r2SCAN+U run on Sr10Cu5WMo4O30 (C2/m, #12) finished: formation energy from the elements = -2.40 eV/atom
r2SCAN+rVV10 run on RbHgInI4 (C2/m, #12) finished: formation energy from the elements = -0.81 eV/atom